Ga₂SiS(110) surface in #122, slab thickness = 7.8 Å
functional: HISS
electron affinity χ: 3.80 eV

CsAu₂F₇(001) surface in #15, slab thickness = 9.4 Å
functional: DFT-PBEsol
surface energy: 0.07 J/m2

MnNi2Al3, (110) film, about 8 Å thick, with Zn for the outermost Al
functional: HSEsol
remark: doubtful
spin polarization near the Fermi level: -22.76 %

C₃Se₂Cl₄ in #11, neutral C-site vacancy (next to 2 C), 36 atoms per supercell
functional: r2SCAN+rVV10
M_tot per cell: 0.000 Bohr magnetons
max. atomic spin moment ms: 0.466 Bohr magnetons

La2RhAl4Ge2 in I4/mmm, (100) surface, 8.5 Å film
functional: DFT (r2SCAN)
DOS near EF (about ±0.2 eV): 0.478 states/eV per atom

HfNbPt₁₄ in #65
functional: DFT (r2SCAN)
DOS near EF (about ±0.4 eV): 0.825 states/eV per atom
energy of mixing ΔE_mix (reference states: HfPt₇ and NbPt₇, both in space group I4/mmm): -0.390 meV/atom

Ba₃NiO₄ in #167, substitutional Na on the Ni site, 1 in every 4 substituted
functional: DFT-PBEsol
M_tot per cell: 7 Bohr magnetons
max. atomic spin moment ms: 1.365 Bohr magnetons

SrZn₂In(112̄0) surface in #160, slab thickness = 8.8 Å
functional: DFT-PBEsol
vacuum work function: 3.56 eV